DFT results

## Zr0.5Sc0.5B12 (Fm-3m), random alloy
DFT-r2SCAN results
mixing energy: -0.8 meV/atom
regular-solution interaction parameter: -0.040 eV per shared site
volumetric mass density: 3.25 g cm⁻³
relative volume deviation from Vegard's law: -0.2 %